Simulation summary

Within HSE06+D3(BJ), ordered ZrPtSe₂.₅Te₁.₅ [P3m1] is found to have an average DOS within approximately ±0.4 eV of the Fermi level of 0.199 states/eV per atom. VMn₂GaO₆ [R3] ((0001) plane strained biaxially by +0.8%) was studied in DFT-r2SCAN, where its unit-cell edge length a equals 5.102 Å, its c equals 13.56 Å, its crystallographic density D_x equals 5.319 g/cm3, its nearest-neighbor distance averaged over all atoms equals 1.937 Å, its smallest first-neighbour distance of oxygen equals 1.903 Å and its maximum first-shell O–neighbour separation r_max equals 2.141 Å. Mg₄La₂AuAg [Amm2] was studied in DFT-PBEsol, where its average DOS within approximately ±0.4 eV of the Fermi level equals 0.644 states/eV per atom. Within DFT-r2SCAN, ScMn2Al4 [I4/mmm] (on the lattice of ScMn2Ga4) is found to have a magnetization M of 0.6 μ_B/atom.